r²SCAN+rVV10 predicts that Rb3SrHg2Cl9 (P-3m1) has a principal EFG component Vzz at the Sr site of -2.15 ×10²¹ V/m², an asymmetry parameter η of the Sr EFG tensor of 0.00, an abs(CQ) for Sr of 15.9 MHz and a Sr NQR frequency ν_NQR (highest line) of 2.64 MHz.
DFT-r2SCAN gives orthorhombic S5 Ti1 U2 (Pnma, No. 62) a principal EFG component Vzz at the Ti site of 3.00 ×10²¹ V/m², an asymmetry parameter η of the Ti EFG tensor of 0.60, an abs(CQ) for Ti of 17.9 MHz and a Ti NQR frequency ν_NQR (highest line) of 3.70 MHz.
r²SCAN+rVV10 gives rhombohedral Mn1 Sn1 Te2 (R-3m, No. 166) a principal EFG component Vzz at the Mn site of 0.26 ×10²¹ V/m², an asymmetry parameter η of the Mn EFG tensor of 0.00, an abs(CQ) for Mn of 2.09 MHz, a Mn NQR frequency ν_NQR (highest line) of 0.627 MHz, a principal EFG component Vzz at the Sn site of -0.20 ×10²¹ V/m² and an asymmetry parameter η of the Sn EFG tensor of 0.00.
r²SCAN+rVV10 gives trigonal Pt1 Te6 Ti2 (P-31m, No. 162) a principal EFG component Vzz at the Ti site of -2.07 ×10²¹ V/m², an asymmetry parameter η of the Ti EFG tensor of 0.00, an abs(CQ) for Ti of 12.3 MHz, a Ti NQR frequency ν_NQR (highest line) of 2.65 MHz, a principal EFG component Vzz at the Te site of 41.9 ×10²¹ V/m² and an asymmetry parameter η of the Te EFG tensor of 0.24.
DFT-r2SCAN gives orthorhombic Cs1 Hg2 (Imma, No. 74) a principal EFG component Vzz at the Cs site of 1.43 ×10²¹ V/m², an asymmetry parameter η of the Cs EFG tensor of 0.40, an abs(CQ) for Cs of 0.119 MHz and a Cs NQR frequency ν_NQR (highest line) of 0.025 MHz.
r²SCAN+U predicts that tetragonal Cr1 O6 Rh1 Sb1 (P42nm, No. 102) has a principal EFG component Vzz at the Sb site of 6.09 ×10²¹ V/m², an asymmetry parameter η of the Sb EFG tensor of 0.38, an abs(CQ) for Sb of 79.9 MHz and a Sb NQR frequency ν_NQR (highest line) of 23.3 MHz.
DFT-r2SCAN gives orthorhombic P1 Rh1 S1 (Pca21, No. 29) a principal EFG component Vzz at the Rh site of -2.65 ×10²¹ V/m², an asymmetry parameter η of the Rh EFG tensor of 0.58, a principal EFG component Vzz at the P site of 9.46 ×10²¹ V/m², an asymmetry parameter η of the P EFG tensor of 0.02, a principal EFG component Vzz at the S site of 8.55 ×10²¹ V/m² and an asymmetry parameter η of the S EFG tensor of 0.03.
DFT-r2SCAN predicts that tetragonal Cs4 O5 U1 (I4/m, No. 87) has a principal EFG component Vzz at the Cs site of 18.1 ×10²¹ V/m², an asymmetry parameter η of the Cs EFG tensor of 0.09, an abs(CQ) for Cs of 1.50 MHz, a Cs NQR frequency ν_NQR (highest line) of 0.321 MHz, a principal EFG component Vzz at the U site of 33.7 ×10²¹ V/m² and an asymmetry parameter η of the U EFG tensor of 0.00.
DFT-r2SCAN predicts that orthorhombic H3 Li1 Mn1 (Pmmn, No. 59) has a principal EFG component Vzz at the Li site of 0.08 ×10²¹ V/m², an asymmetry parameter η of the Li EFG tensor of 0.94, an abs(CQ) for Li of 0.081 MHz, a Li NQR frequency ν_NQR (highest line) of 0.046 MHz, a principal EFG component Vzz at the Mn site of 2.70 ×10²¹ V/m² and an asymmetry parameter η of the Mn EFG tensor of 0.63.
DFT-r2SCAN gives orthorhombic Ga4 La1 (Imma, No. 74) a principal EFG component Vzz at the La site of 0.43 ×10²¹ V/m², an asymmetry parameter η of the La EFG tensor of 0.49, an abs(CQ) for La of 2.13 MHz and a La NQR frequency ν_NQR (highest line) of 0.446 MHz.
DFT-r2SCAN gives orthorhombic Cu2 S2 Se1 Sn1 (Cmc21, No. 36) a principal EFG component Vzz at the Cu site of 4.74 ×10²¹ V/m², an asymmetry parameter η of the Cu EFG tensor of 0.09, an abs(CQ) for Cu of 25.2 MHz, a Cu NQR frequency ν_NQR (highest line) of 12.6 MHz, a principal EFG component Vzz at the Sn site of -9.84 ×10²¹ V/m² and an asymmetry parameter η of the Sn EFG tensor of 0.71.
DFT-r2SCAN predicts that CoAgZn2 (P4/mmm) has a principal EFG component Vzz at the Co site of 5.01 ×10²¹ V/m², an asymmetry parameter η of the Co EFG tensor of 0.00, an abs(CQ) for Co of 50.8 MHz, a Co NQR frequency ν_NQR (highest line) of 10.9 MHz, a principal EFG component Vzz at the Ag site of -2.54 ×10²¹ V/m² and an asymmetry parameter η of the Ag EFG tensor of 0.00.
DFT-r2SCAN gives Y2RhAgGa4 (Amm2) a principal EFG component Vzz at the Rh site of -4.53 ×10²¹ V/m², an asymmetry parameter η of the Rh EFG tensor of 0.93, a principal EFG component Vzz at the Ag site of 4.27 ×10²¹ V/m² and an asymmetry parameter η of the Ag EFG tensor of 0.03.
DFT-r2SCAN gives monoclinic As1 Cd1 O5 Sc1 (C2/c, No. 15) a principal EFG component Vzz at the Cd site of -19.6 ×10²¹ V/m², an asymmetry parameter η of the Cd EFG tensor of 0.63, a principal EFG component Vzz at the Sc site of -9.05 ×10²¹ V/m², an asymmetry parameter η of the Sc EFG tensor of 0.17, an abs(CQ) for Sc of 48.1 MHz and a Sc NQR frequency ν_NQR (highest line) of 10.3 MHz.
DFT-r2SCAN gives orthorhombic Al1 Zn3 Zr2 (Fmmm, No. 69) a principal EFG component Vzz at the Al site of 2.24 ×10²¹ V/m², an asymmetry parameter η of the Al EFG tensor of 0.01, an abs(CQ) for Al of 7.94 MHz and an Al NQR frequency ν_NQR (highest line) of 2.38 MHz.
DFT-r2SCAN predicts that Ta2CrB6 (P6/mmm) has a principal EFG component Vzz at the Ta site of 9.39 ×10²¹ V/m², an asymmetry parameter η of the Ta EFG tensor of 0.00, an abs(CQ) for Ta of 720 MHz, a Ta NQR frequency ν_NQR (highest line) of 154 MHz, a principal EFG component Vzz at the Cr site of 3.05 ×10²¹ V/m² and an asymmetry parameter η of the Cr EFG tensor of 0.00.